Compound	Case	Functional	Remark	ΔE of dissociation at 0 K [eV]
gas-phase dissociation AlMe(NH2)2⁺ → Al(NH2)2 + CH3⁺	-	ωB97M-V//ωB97X-D3(BJ)	not checked against measurements	4.55
the gas-phase dissociation InCl3(PMe3)⁺ (in loosely held pieces) → InCl2(PMe3)⁺ + Cl	-	ωB97M-V//ωB97X-D3(BJ)	not checked against measurements	1.53
SiCl⁺ + NH3 dissociation channel of isolated SiCl(NH3)⁺	-	ωB97M-V//ωB97X-D3(BJ)	not checked against measurements	1.94
gas-phase dissociation PhCOOH⁺ → Ph⁺ + HOCO	parent molecule: benzoic acid	ωB97M-V//ωB97X-D3(BJ)	not checked against measurements	3.46